Task: estimate the r2SCAN on r2SCAN+rVV10 geometries result for Cd-for-Al substitution at the (11-20) 180° domain wall of wurtzite-structure AlN (armchair IDB, q = -1, 1 defect per 107 Å² of wall, rigid planar wall motion) (remark: not checked against measurements; uncorrected for its images' field, which can attract the wall).
Answer: Eb (wall step through the defect, easier direction) 1.994 eV, barrier to the wall stepping through the defect in the less favorable direction 1.994 eV, maximum cumulative energy rise as the domain wall passes the defect, easier direction 2.306 eV and overall energy barrier for the domain wall to pass the defect, harder direction 2.306 eV

Q: What does r2SCAN on r2SCAN+rVV10 geometries give for substitutional chromium at the Hf site in the 180° polarization domain wall lying on (010) in Pca2_1 Hf0.5Zr0.5O2 (opposite sign of tetragonal distortion in the two domains, no polar-layer offset, local Pbca structure, cations layered along [001], defect of charge -1 at fractional coordinates (0, 0, 0) of the paraelectric parent, wall area 53 Å² per defect, oxygen crosses the cation plane as the wall moves) (remark: not checked against measurements; uncorrected for its images' field, which can attract the wall)?
A: The Eb (wall step through the defect, easier direction) is 0.763 eV, the barrier to the wall stepping through the defect in the less favorable direction is 0.911 eV, the maximum cumulative energy rise as the domain wall passes the defect, easier direction is 0.930 eV and the overall energy barrier for the domain wall to pass the defect, harder direction is 0.943 eV.

Task: estimate the LDA on r2SCAN+rVV10 geometries result for Sc-for-Zn substitution at the (21-30) 180° domain wall of wurtzite-structure ZnO (stepped IDB* (a kink each 2½ cells), propagating through movement of those kinks, net defect charge +1, one defect in each 89 Å² of wall) (remark: not checked against measurements; uncorrected for its images' field, which can attract the wall).
Answer: Eb (wall step through the defect, easier direction) 0.226 eV, barrier to the wall stepping through the defect in the less favorable direction 0.226 eV, maximum cumulative energy rise as the domain wall passes the defect, easier direction 0.583 eV and overall energy barrier for the domain wall to pass the defect, harder direction 0.583 eV